Calculated properties

At the r2SCAN on r2SCAN+rVV10 geometries level, the reaction Si-O + H2O → Si-OH + H-O of one molecule with one Si-O bond in a-MgSiO3 (at one 1.71 Å bond picked for a low product, with the attacked Si bonded to 4 O, and the leaving O to 2 Si and 1 Mg at angles of 112° and 112° to the bond) (remark: the same calculation in r2SCAN+rVV10 missed its lab check on reaction energies; a learned potential made the glass; other bonds change too; the search is unsure in glasses with a metal; counted from a lower form of the glass) shows a reaction energy (from the free gas and the empty glass, negative if favourable) of -0.75 eV.

At the r2SCAN + Boltzmann transport with a constant mean free path level, orthorhombic ScGe2 (Cmcm, orthorhombic) (r2SCAN structure, axes c < a < b) (remark: this method missed its lab check; so anisotropic that a polycrystal's value can lie far from the mean) shows an apparent carrier density from the size of the mean Hall coefficient at 295 K of 3.14 ×10²² cm⁻³ and a Hall mobility at 295 K per nm of mean free path of 1.55 cm²/(V s).

According to HSE, B on C's site in 3C-SiC (F-43m) (remark: a lower state may be missing; not checked against measurements) has a zero phonon line (electron capture at charge 0) of 1.54 eV, a relaxation energy (electron capture at charge 0) of 0.39 eV, a mean phonon energy (electron capture at charge 0) of 88 meV, a lower bound on the Huang Rhys factor (electron capture at charge 0) of 4.4, a classical barrier to nonradiative capture (electron capture at charge 0) of 0.85 eV and an emission peak if radiative (electron capture at charge 0) of 1.15 eV.

At the PBE0-D3(BJ)//ωB97X-D3(BJ) level, gaseous MoMe(CO) (name: carbonyl(methyl)molybdenum) (remark: not checked against measurements; a ground state's spin is unsure) shows an adiabatic electron affinity of 0.94 eV and an anion vertical detachment energy of 1.24 eV.

According to transition-state theory on rev-vdW-DF2//r2SCAN+rVV10, the reaction Ru(tmm)(CO)3 → Ru(tmm)(CO)2* + CO* (Ru(tmm)(CO)3 = tricarbonyl(trimethylenemethane)ruthenium) at a full inhibitor layer of iodoethane (bound by EtI → C2H4* + I* + ½ H2; 2.5 per nm²) on Ru (0001), bare (1.57 nm² cell, gas at 10 Pa) (remark: not checked against measurements; from a constrained structure, not a true saddle; the inhibitors move aside, over an unknown barrier; the top may be a constrained point on the way into the layer; with estimated vibrations) has a log10 of the net rate per site in s⁻¹, ignoring competing reactions (150 °C) of -9.4, a log10 of the net rate per site in s⁻¹, ignoring competing reactions (250 °C) of -7.8 and a log10 of the net rate per site in s⁻¹, ignoring competing reactions (350 °C) of -6.8.

At the detailed balance with unit sticking on rev-vdW-DF2 level, CH2CCO(ads) on Rh(111) (remark: this method missed its lab check on binding energies) shows a log10 of the desorption rate constant in s⁻¹ (200 °C) of -14.7, a log10 of the desorption rate constant in s⁻¹ (300 °C) of -9.0 and a log10 of the desorption rate constant in s⁻¹ (400 °C) of -5.0.

At the r2SCAN on r2SCAN+rVV10 geometries level, a surface F atom (bonded to Si; level with the surface's top heavy atom; one of 4 alike) of α-cristobalite SiO2(101) with 4.9 F per nm² shows a Bader charge of F (ground state) of -0.83 e and a Bader charge of F (with the core hole, counting its charge) of 0.01 e.

According to CCSD(T)//ωB97X-D3(BJ), the gas-phase dissociative ionization e⁻ + StBu → tBu⁺ + S + 2 e⁻ (parent molecule: tert-butanethiyl radical) (remark: not checked against measurements) has a thermochemical threshold energy at 0 K of 9.74 eV.

At the HISS level, chlorine substituting for oxygen in amorphous indium gallium oxide with In:Ga = 3:1 (at an O site originally bonded to Ga at 1.97 Å, In at 2.12 Å, In at 2.19 Å, In at 2.32 Å) (remark: a learned potential made the glass; not checked against measurements; one site in one model; includes a lasting rearrangement of the glass) shows a transition level below conduction band (+1/-1) of -0.53 eV.

According to RPBE//rev-vdW-DF2, the reaction TiCp(NH)Cl3* → TiCp(NH)Cl2* + Cl* on N/Ti-terminated TiN(100) has an activation barrier from the adsorbed reactant of 0.32 eV.

At the r2SCAN + Boltzmann transport level, D88 Ti5Si3 (remark: this method missed its lab check) shows a phonon-limited resistivity at 373 K (along a) of 81.2 μΩ cm, a phonon-limited resistivity at 373 K (along c) of 40.2 μΩ cm and a phonon-limited resistivity at 373 K (averaged over directions) of 60.6 μΩ cm.

At the r2SCAN+rVV10 level, Ge-doped monoclinic Hf0.5Zr0.5O2 (P21/c) with 3.12% of cation sites substituted (stress-free, one quasi-random Zr16Hf15GeO64 cell) shows a mean Bader charge of Ge of 2.51 e, a mean Bader charge of Hf of 2.72 e, a mean Bader charge of Zr of 2.68 e and a mean Bader charge of O of -1.35 e.

According to r2SCAN with HSE06 band edges + a hydrogenic model with r2SCAN's band mass, a magnesium interstitial (Mg_i) in rhombohedral ZnInGaO4 (R3m, rhombohedral) (in the growth that favours it most, with chemical potentials relative to the elements of -2.87 eV for Mg) (remark: a lower state may be missing; not checked against measurements) has a formation energy with Fermi level at valence band top (charge +1) of -0.21 eV and a formation energy with Fermi level at valence band top (charge 0) of 2.79 eV.

According to r2SCAN+rVV10, the reaction F* + H* → HF (ligand's removal by adsorbed hydrogen; following HF → F* + H*) on bare Cu(111) facet (0.88 nm² cell) has a Bader charge of the reacting F atom at the transition state of -0.67 e and a Bader charge of the reacting H atom at the transition state of 0.14 e.

According to r2SCAN+rVV10, the reaction AlMe2(OiPr) → AlC4H10O* + CH3* (AlMe2(OiPr) = isopropoxodimethylaluminium) at a full inhibitor layer of butanethiol (bound by BuSH → C4H9* + S* + ½ H2; 2.7 per nm²) on W (110), bare (1.48 nm² cell) (remark: the inhibitors move aside, over an unknown barrier) has a Bader charge of the reacting W atom at the transition state of 0.24 e, a Bader charge of the reacting Al atom at the transition state of 2.14 e and a Bader charge of the reacting C atom at the transition state of -0.48 e.

At the r²SCAN level, one additional Zn atom in an amorphous SiOₓ network with x = 1.75 (charge +1, mean over cells' lowest sites) (remark: the glass is a bond-switching model) shows a net spin moment of 1 μB.

At the r2SCAN+rVV10 level, the etch step *Hf + *OH + HF(g) + H2O(g) → *Hf-F + H2O(g) + H2O(g) (HF turning OH into H2O, with H2O as the proton's relay) on aminated monoclinic HfO2(001) with bridging NH2 at 3.8 per nm² and bridging OH at 3.8 per nm² (1.06 nm² cell) (remark: not checked against measurements; other bonds change too; the surface is metastable, as it has a lower form) shows a reaction energy (from the separated reactants to the separated products) of -0.32 eV, a reaction energy (from the separated reactants to the adsorbed products, before desorption) of -1.98 eV and a desorption energy of both gaseous products of 1.67 eV.

At the r²SCAN level, a single Ni atom inserted into an amorphous SiCN:H network with 39 at.% H (charge +1, mean over cells' lowest sites) (remark: this method missed its lab check; the glass is a bond-switching model) shows a distance from Ni to its nearest atom of 1.77 Å.

At the ωB97M(2)//PBE0-D3(BJ) level, the gas-phase reaction HfPh(NMe2)3 → Hf(NMe2)3 + Ph (remark: not checked against measurements) shows a bond dissociation enthalpy at 298 K of 391.2 kJ/mol.

At the HSE level, hexagonal wurtzite AlN containing boron on 25% of cation sites, arranged as whole columns along [0001] (stress-free, Al36B12N48 cell, single domain) (remark: the same calculation in r2SCAN+rVV10 missed its lab check) shows a piezoelectric constant d33 of 4.7 pm/V, a piezoelectric constant d31 of -1.8 pm/V, a piezoelectric constant d15 of -1.1 pm/V and a piezoelectric constant d33,f of a clamped film (along c) of 3.44 pm/V.

At the PBEsol on r2SCAN+rVV10 geometries level, anatase-phase TiO2 with 1 Ti replaced by Mg and 2 O replaced by F in a cell of 8 formula units (lowest arrangement found, stress-free, space group Cm, the ideal anatase cell's axes a ≤ b) (remark: this method missed its lab check) shows an optical permittivity along a of 6.05, an optical permittivity along b of 5.44 and an optical permittivity along c of 5.37.

According to CCSD(T)//ωB97X-D3(BJ), gaseous SnMe2 (name: dimethyltin) (remark: not checked against measurements) has a vertical ionization energy of 8.09 eV, an adiabatic ionization energy of 7.77 eV, a vertical electron affinity of 0.67 eV, an adiabatic electron affinity of 0.76 eV and an anion vertical detachment energy of 0.78 eV.

At the r²SCAN level, interstitial O in amorphous In-Ga-Zn oxide (In:Ga:Zn = 5:1:6) (charge -2, as an oxide ion, with O bonded to Ga at 2.13 Å, Zn at 2.15 Å, In at 2.15 Å, In at 2.17 Å) (remark: a learned potential made the glass) shows a highest harmonic wavenumber of the defect's atoms, with the host held of 480 cm-1 and a Bader charge of that O of -1.32 e.

At the transition-state theory on optB88-vdW//r2SCAN+rVV10 level, the reaction O-H* + MoO2Cl2 → O-MoO2Cl* + HCl at a full inhibitor layer of butylphosphonic acid (bound by BuPO3H2 + OH* → PC4H10O3* + H2O; 5.4 per nm²) on OH-terminated amorphous Al2O3 (7.2 OH nm⁻²) (1.11 nm² cell, gas at 10 Pa) (remark: not checked against measurements; from a constrained structure, not a true saddle; one patch of a glass that a learned potential made; the reference layer relaxed to a lower form; the slab has a lower form; with estimated vibrations) shows a log10 of the rate constant of the reaction from the adsorbed state in s⁻¹ (400 °C) of -31.8.

According to r²SCAN, cubic Mo (Im-3m, cubic) (in shear on (123) along [-1-11], other stresses relaxed) has a stiffness of the softest long-wavelength acoustic wave (at 17.5% shear strain) of 5.6 GPa.

According to r2SCAN ΔSCF, an oxygen substitutional on nitrogen next to a carbon substitutional on boron (O_N–C_B) in cubic BN (F-43m, cubic) (charge 0, atom: C with 3 N at 1.46 to 1.47 Å, part of the defect) (remark: such values missed their lab check) has a core-level C 1s binding-energy shift (relative to C on N's site at charge -1) of 3.78 eV, an initial-state part of the C 1s shift (relative to C on N's site at charge -1) of 4.42 eV and a final-state (screening) part of the C 1s shift (relative to C on N's site at charge -1) of -0.64 eV.

At the r2SCAN with semicore states level, an O atom (bonded to 3 In and 1 Zn at 1.97 to 2.32 Å) in amorphous In-Ga-Zn-O (In:Ga:Zn = 3:1:2) (defect-free, quenched sample 7) (remark: such values missed their lab check; a learned potential made the glass) shows a quadrupole coupling C_Q of ¹⁷O of -3.83 MHz.

At the rev-vdW-DF2 level, CH3F adsorption on Ni-terminated δ-Ni2Si(100), axes ordered b < a < c shows a shortest bond from adsorbate F to surface Ni of 2.19 Å, a C-H bond length within the adsorbate of 1.10 Å and a C-F bond length within the adsorbate of 1.43 Å.

At the ωB97X-D3(BJ) level, gaseous ScO(OH) (name: hydroxooxoscandium) shows a harmonic wavenumber (mode 1 of 6 in ascending order) of 174 cm-1, a harmonic wavenumber (mode 2 of 6 in ascending order) of 432 cm-1, a harmonic wavenumber (mode 3 of 6 in ascending order) of 475 cm-1, a harmonic wavenumber (mode 4 of 6 in ascending order) of 667 cm-1, a harmonic wavenumber (mode 5 of 6 in ascending order) of 987 cm-1 and a harmonic wavenumber (mode 6 of 6 in ascending order) of 3979 cm-1.

At the optB88-vdW//rev-vdW-DF2 level, monoclinic PdBr2 (C2/c, monoclinic) (remark: not checked against measurements; counts from a falsely ferromagnetic state of an element; has imaginary modes) shows a harmonic enthalpy of formation at 298 K (from solid Pd and Br2 gas at 1 bar) of -0.543 eV/atom.

According to r2SCAN+rVV10, wurtzite Zn0.67Mg0.33O:Y with 12.5% cation-site substitution and 6.25% of cation sites vacant for charge compensation (stress-free, one quasi-random Zn23Mg16Y6O48 cell) (remark: not checked against measurements) has a static permittivity perpendicular to c (at fixed strain) of 8.78 and a static permittivity along c (at fixed strain) of 11.50.

At the rev-vdW-DF2 level, Si-terminated MnP-type RhSi(011) with one Si atom replaced by O at a depth of 4.2 Å (axes b < a < c, O relaxes off the site) shows a height of O above the clean surface's top atoms of -4.13 Å, a displacement of O from the lattice site of 1.00 Å, a distance from O to the nearest Si of 1.82 Å, a distance from O to the nearest Rh of 2.17 Å, a Bader charge of O of -1.37 e and a largest displacement of a host atom of 0.30 Å.